Computed values

Calculations on Bi_3 on clean ZrN(100) (best structure from the search, no reaction with the substrate) with RPBE (remark: the same calculation in r2SCAN+rVV10 missed its lab check) yield an energy per atom to break the cluster up completely into isolated adatoms on the surface of 0.16 eV, a detachment energy of one atom to an isolated adatom of 0.50 eV and an average energy per atom needed to remove all atoms of the cluster from the surface to vacuum as free atoms of 2.34 eV.
Calculations on Sb_4 on clean MgO(100) (best structure from the search, no reaction with the substrate) with HSE06+D3(BJ)//r2SCAN+rVV10 (remark: the same calculation in r2SCAN+rVV10 missed its lab check) yield an energy per atom to break the cluster up completely into isolated adatoms on the surface of 1.72 eV, an average energy per atom needed to remove all atoms of the cluster from the surface to vacuum as free atoms of 2.61 eV and an energy to split into supported clusters of 2 and 2 atoms of 2.61 eV.
With GGA-PBEsol, we obtain for Pt(111)-supported Pd4 cluster (best structure from the search, no reaction with the substrate) (remark: the same calculation in r2SCAN+rVV10 missed its lab check) an energy per atom to break the cluster up completely into isolated adatoms on the surface of 0.25 eV, a detachment energy of one atom to an isolated adatom of 0.40 eV, a formation energy per atom relative to the bulk metal of 0.53 eV, an average energy per atom needed to remove all atoms of the cluster from the surface to vacuum as free atoms of 3.92 eV and an energy to split into supported clusters of 2 and 2 atoms of 0.61 eV.
With r2SCAN+rVV10, we obtain for Zn_6 cluster on the hydroxylated (-111) surface of monoclinic HfO2 with 2.3 nm⁻² terminal OH and 2.3 nm⁻² bridging OH (best structure from the search, no reaction with the substrate) (remark: this method missed its lab check) an energy per atom to break the cluster up completely into isolated adatoms on the surface of 0.26 eV, a detachment energy of one atom to an isolated adatom of 0.18 eV, a formation energy per atom relative to the bulk metal of 0.95 eV, an average energy per atom needed to remove all atoms of the cluster from the surface to vacuum as free atoms of 0.74 eV, an energy to split into supported clusters of 4 and 2 atoms of 0.67 eV and an energy to split into supported clusters of 3 and 3 atoms of 1.08 eV.
With r2SCAN+rVV10, we obtain for Ti_5 on clean RuAl(110) (best structure from the search, no reaction with the substrate) (remark: this method missed its lab check; the program warned about an electronic state; the slab's magnetism may be an artefact) an energy per atom to break the cluster up completely into isolated adatoms on the surface of -0.22 eV, a detachment energy of one atom to an isolated adatom of -0.06 eV, a formation energy per atom relative to the bulk metal of -0.51 eV, an average energy per atom needed to remove all atoms of the cluster from the surface to vacuum as free atoms of 5.38 eV and an energy to split into supported clusters of 3 and 2 atoms of -0.31 eV.
With HSE06+D3(BJ)//r2SCAN+rVV10, we obtain for Co_6 cluster on the bare (0001) surface of hexagonal La2O3 (best structure from the search, no reaction with the substrate) (remark: the same calculation in r2SCAN+rVV10 missed its lab check) an energy per atom to break the cluster up completely into isolated adatoms on the surface of 1.01 eV, an average energy per atom needed to remove all atoms of the cluster from the surface to vacuum as free atoms of 2.38 eV and an energy to split into supported clusters of 4 and 2 atoms of 1.77 eV.
Calculations on Ir(111)-supported Mn2 cluster (best structure from the search, no reaction with the substrate) with r2SCAN+rVV10 (remark: this method missed its lab check) yield an energy per atom to break the cluster up completely into isolated adatoms on the surface of -0.03 eV, a detachment energy of one atom to an isolated adatom of -0.06 eV and an average energy per atom needed to remove all atoms of the cluster from the surface to vacuum as free atoms of 3.92 eV.
Calculations on Pt_5 on W(110)-(2×1)-O (0.5 ML, threefold hollow sites) (best structure from the search, no reaction with the substrate) with GGA-PBEsol (remark: the same calculation in r2SCAN+rVV10 missed its lab check; a larger cell may hold a lower, longer shape; rests on an intact structure that is metastable against reacting with the surface; the flat form may be barely stable, or a saddle; the flat form isn't level) yield an energy per atom to break the cluster up completely into isolated adatoms on the surface of -0.44 eV, a detachment energy of one atom to an isolated adatom of -1.12 eV, a formation energy per atom relative to the bulk metal of 0.83 eV and an energy to split into supported clusters of 3 and 2 atoms of -2.96 eV.
With r2SCAN+rVV10, we obtain for the Sb_2 cluster on a 1T-SnS2 monolayer (best structure from the search, no reaction with the substrate) (remark: this method missed its lab check) an energy per atom to break the cluster up completely into isolated adatoms on the surface of 0.74 eV, a detachment energy of one atom to an isolated adatom of 1.47 eV and an average energy per atom needed to remove all atoms of the cluster from the surface to vacuum as free atoms of 1.53 eV.
Calculations on Co(0001)-supported Sb4 cluster (best structure from the search, no reaction with the substrate) with RPBE (remark: the same calculation in r2SCAN+rVV10 missed its lab check; a larger cell may hold a lower, longer shape) yield an energy per atom to break the cluster up completely into isolated adatoms on the surface of 0.11 eV, a detachment energy of one atom to an isolated adatom of 0.11 eV, an average energy per atom needed to remove all atoms of the cluster from the surface to vacuum as free atoms of 3.38 eV and an energy to split into supported clusters of 2 and 2 atoms of 0.04 eV.
With GGA-PBEsol, we obtain for a 4-atom Pt cluster on bare rutile TiO2(110) (lowest form found, unreacted with the surface) (remark: the same calculation in r2SCAN+rVV10 missed its lab check; depends on the slab's thickness) an energy per atom to break the cluster up completely into isolated adatoms on the surface of 1.66 eV, a detachment energy of one atom to an isolated adatom of 2.30 eV, a formation energy per atom relative to the bulk metal of 2.04 eV and an energy to split into supported clusters of 2 and 2 atoms of 3.27 eV.
With GGA-PBEsol, we obtain for 2-atom Au cluster on H-passivated Si(111) with one H per surface Si atom (best structure found, including reacted configurations) (remark: the same calculation in r2SCAN+rVV10 missed its lab check; it reacts with the surface, and a lower structure may well be missing) an energy per atom to break the cluster up completely into isolated adatoms on the surface of 0.95 eV.
Calculations on a 3-atom Bi cluster on Ag(111) (lowest form found, unreacted with the surface) with RPBE (remark: the same calculation in r2SCAN+rVV10 missed its lab check) yield an energy per atom to break the cluster up completely into isolated adatoms on the surface of 0.43 eV, a detachment energy of one atom to an isolated adatom of 0.87 eV and an average energy per atom needed to remove all atoms of the cluster from the surface to vacuum as free atoms of 2.30 eV.
With rev-vdW-DF2, we obtain for a 2-atom Sn cluster on monolayer 1T-PtSe2 (lowest form found, unreacted with the surface) (remark: the same calculation in r2SCAN+rVV10 missed its lab check) an energy per atom to break the cluster up completely into isolated adatoms on the surface of 0.41 eV and a detachment energy of one atom to an isolated adatom of 0.81 eV.
Calculations on In_6 on bare Ge(100)-p(2×2) featuring buckled surface dimers, no passivation (best structure from the search, no reaction with the substrate) with rev-vdW-DF2 (remark: the same calculation in r2SCAN+rVV10 missed its lab check; the flat form isn't level) yield an energy per atom to break the cluster up completely into isolated adatoms on the surface of 0.13 eV, a detachment energy of one atom to an isolated adatom of 0.15 eV, an average energy per atom needed to remove all atoms of the cluster from the surface to vacuum as free atoms of 2.57 eV, an energy to split into supported clusters of 4 and 2 atoms of 0.13 eV and an energy to split into supported clusters of 3 and 3 atoms of 0.35 eV.
Calculations on Ta_2/ZnO(10-10) (wurtzite, bare surface) (best structure found, including reacted configurations) with rev-vdW-DF2 (remark: the same calculation in r2SCAN+rVV10 missed its lab check; may include a change of the surface itself; it reacts with the surface, and a lower structure may well be missing) yield an energy per atom to break the cluster up completely into isolated adatoms on the surface of -0.11 eV.
With GGA-PBEsol, we obtain for Mg_2 on Mo(110)-(2×1)-O (0.5 ML, threefold hollow sites) (best structure found, including reacted configurations) (remark: the same calculation in r2SCAN+rVV10 missed its lab check; it reacts with the surface, and a lower structure may well be missing) an energy per atom to break the cluster up completely into isolated adatoms on the surface of 0.11 eV, a formation energy per atom relative to the bulk metal of -0.35 eV and an average energy per atom needed to remove all atoms of the cluster from the surface to vacuum as free atoms of 2.07 eV.
With r2SCAN+rVV10, we obtain for the Fe_3 cluster on a 1T-HfS2 monolayer (best structure from the search, no reaction with the substrate) (remark: this method missed its lab check; a much lower form may have been missed; the heaped form may be barely stable, or a saddle) an energy per atom to break the cluster up completely into isolated adatoms on the surface of -0.39 eV, a formation energy per atom relative to the bulk metal of 1.66 eV and an average energy per atom needed to remove all atoms of the cluster from the surface to vacuum as free atoms of 3.23 eV.
With RPBE, we obtain for Sn_3 on clean TiC(100) (best structure from the search, no reaction with the substrate) (remark: the same calculation in r2SCAN+rVV10 missed its lab check) an energy per atom to break the cluster up completely into isolated adatoms on the surface of 0.77 eV, a detachment energy of one atom to an isolated adatom of 1.12 eV and an average energy per atom needed to remove all atoms of the cluster from the surface to vacuum as free atoms of 2.92 eV.
With GGA-PBEsol, we obtain for a 3-atom Sn cluster on θ-TaN(0001) terminated by one monolayer of NH in the next N positions (best structure from the search, no reaction with the substrate) (remark: the same calculation in r2SCAN+rVV10 missed its lab check; an idealized termination) an energy per atom to break the cluster up completely into isolated adatoms on the surface of -0.42 eV and a detachment energy of one atom to an isolated adatom of -0.39 eV.
Calculations on Pd5 cluster adsorbed on monolayer MoTe2 (best structure from the search, no reaction with the substrate) with rev-vdW-DF2 (remark: the same calculation in r2SCAN+rVV10 missed its lab check) yield an energy per atom to break the cluster up completely into isolated adatoms on the surface of 0.22 eV, a formation energy per atom relative to the bulk metal of 1.28 eV and an average energy per atom needed to remove all atoms of the cluster from the surface to vacuum as free atoms of 2.74 eV.
Calculations on a 4-atom Sn cluster on bare C54-TiSi2(001) (lowest form found, unreacted with the surface) with RPBE (remark: the same calculation in r2SCAN+rVV10 missed its lab check; the thin slab distorts; the surface is metastable, as it has a lower form) yield an energy per atom to break the cluster up completely into isolated adatoms on the surface of -0.10 eV, an average energy per atom needed to remove all atoms of the cluster from the surface to vacuum as free atoms of 3.22 eV and an energy to split into supported clusters of 2 and 2 atoms of -0.26 eV.
With rev-vdW-DF2, we obtain for Zn_6/α-cristobalite SiO2(101) with 4.9 single Si–OH groups per nm² (best structure from the search, no reaction with the substrate) (remark: the same calculation in r2SCAN+rVV10 missed its lab check) an energy per atom to break the cluster up completely into isolated adatoms on the surface of 0.14 eV, a formation energy per atom relative to the bulk metal of 0.84 eV, an average energy per atom needed to remove all atoms of the cluster from the surface to vacuum as free atoms of 0.26 eV, an energy to split into supported clusters of 4 and 2 atoms of 0.28 eV and an energy to split into supported clusters of 3 and 3 atoms of 0.53 eV.
With rev-vdW-DF2, we obtain for Zn_5 on clean GaAs(110) (best structure from the search, no reaction with the substrate) (remark: the same calculation in r2SCAN+rVV10 missed its lab check; a cluster changed between flat and heaped in this method; the flat form isn't level) an energy per atom to break the cluster up completely into isolated adatoms on the surface of 0.01 eV, a formation energy per atom relative to the bulk metal of 0.42 eV, an average energy per atom needed to remove all atoms of the cluster from the surface to vacuum as free atoms of 0.68 eV and an energy to split into supported clusters of 3 and 2 atoms of 0.10 eV.